Calculated properties

Crystal	Symmetry	Method	Remark	Result
Cu2TlBSe4	I-4	r2SCAN	doubtful: the gap is so narrow that the bands may be inverted	directional harmonic mean hole mass ⟨1/mh*⟩⁻¹ 0.104 m_e
monoclinic BaRuCdH₆	Cm	MVS	doubtful	directional harmonic mean hole mass ⟨1/mh*⟩⁻¹ 2.702 m_e
LaTlS2	R-3m	TPSS	-	directional harmonic mean hole mass ⟨1/mh*⟩⁻¹ 0.425 m_e
trigonal TiSi₃C₄	P3m1	MS-B86bl	-	directional harmonic mean hole mass ⟨1/mh*⟩⁻¹ 0.707 m_e
rhombohedral BaCa₈P₆	R3̄	r2SCAN	-	directional harmonic mean hole mass ⟨1/mh*⟩⁻¹ 0.768 m_e; shear modulus (VRH average) 22.73 GPa; VRH-averaged elastic modulus E 58.00 GPa; C11 80.18 GPa; C12 37.60 GPa; C13 30.55 GPa
monoclinic Al₂S₂Se	C2/m	LDA	-	directional harmonic mean hole mass ⟨1/mh*⟩⁻¹ 0.611 m_e
Cs2SrZnBr6	Fm-3m	AM05+U	doubtful	directional harmonic mean hole mass ⟨1/mh*⟩⁻¹ 1.348 m_e
orthorhombic Rb₂PdF₂Br₂	Pmm2	PBEsol	doubtful	directional harmonic mean hole mass ⟨1/mh*⟩⁻¹ 2.932 m_e